First-principles data

TaRu₂ [Pnma, no. 62], (001) face; r2SCAN; work function φ 4.43 eV
Zr₅AlSn₂ [I4/mcm, no. 140], (411) face; r2SCAN; work function φ 3.79 eV
Y₄AuTe₃ [Cmmm, no. 65], (201) face; r2SCAN+rVV10; work function φ 3.23 eV
CaNiIn₄ [Cmcm, no. 63], (150) face, no spin; r2SCAN; work function φ 3.86 eV
PrRh3B [Pm-3m], (221) surface; r2SCAN; work function φ 3.78 eV
Y₄Pd₂InGe₄ [C2/m, no. 12], (10-1) face; r2SCAN; work function φ 2.73 eV
Hf2ZrAlN [Cmcm], (130) surface; r2SCAN; work function φ 3.85 eV
Ta₄CN [C2/m, no. 12], (100) face; r2SCAN; work function φ 4.94 eV
Rh₈Ir [I4/mmm, no. 139], (100) face; r2SCAN; work function φ 4.47 eV
TaAlB [Cmcm, no. 63], (010) face; r2SCAN; work function φ 3.10 eV
BaPdSn₃ [I4mm, no. 107], (100) face; r2SCAN; work function φ 3.70 eV
A15 Ta₃Au, (211) face; r2SCAN; work function φ 4.13 eV
CrAl3 [I4/mmm], (112) surface; r2SCAN; work function φ 4.24 eV
A15 Nb3Al [Pm-3n], (221) surface; r2SCAN; work function φ 3.91 eV
Y₅HfIr₆ [Cmmm, no. 65], (010) face; r2SCAN; work function φ 3.53 eV
Sc₅As₄S [Immm, no. 71], (010) face; r2SCAN; work function φ 3.74 eV
Ag₆ZnIn₂ [Cmcm, no. 63], (010) face; r2SCAN; work function φ 4.22 eV
Li₃MgAu₂ [C2/m, no. 12], (10-1) face; r2SCAN; work function φ 3.32 eV
Y₃Pd₂In₃ [P-62m, no. 189], (10-10) face; r2SCAN; work function φ 3.82 eV
Nb₂NiSi₂ [Immm, no. 71], (121) face, no spin; r2SCAN; work function φ 4.44 eV
Li3YMg4 [Im-3m], (110) surface; r2SCAN; work function φ 3.12 eV
LuPd₂Si [Pnma, no. 62], (211) face; r2SCAN; work function φ 4.19 eV
ScRu₄Ga₃ [Im-3m, no. 229], (211) face; r2SCAN; work function φ 4.25 eV
Na₁₃Cd₂ [P-1, no. 2], (-211) face; r2SCAN+rVV10; work function φ 2.94 eV
Sc₄Al₂O [I4/mmm, no. 139], (001) face; r2SCAN; work function φ 3.42 eV
Gd2PtAl6Si4 [R-3m], (10-17) surface; r2SCAN; work function φ 3.80 eV
Mo5Mn [P4/mmm], (203) surface; r2SCAN; work function φ 4.21 eV
LaIrIn₂ [Cmcm, no. 63], (170) face; PBEsol; work function φ 3.49 eV
BaMgZn₂ [Pnma, no. 62], (100) face; r2SCAN; work function φ 3.25 eV
Mo₂S₃ (molybdenum sesquisulfide) [P2₁/m, no. 11], (10-1) face; PBEsol; work function φ 4.63 eV
Fe₃Co [P4/mmm, no. 123], (221) face; r2SCAN; work function φ 4.23 eV
LiZn₃Ga [Cmcm, no. 63], (001) face; r2SCAN; work function φ 3.64 eV